| Compound | Symmetry | Method | Result |
|---|---|---|---|
| beta-HfB₂O₅ | - | r2SCAN meta-GGA | heat of formation -3.0 eV per atom |
| CaZrO₃(112̄0) surface | R3c, rhombohedral | r2SCAN meta-GGA | surface energy per unit area 1.4 J/m² |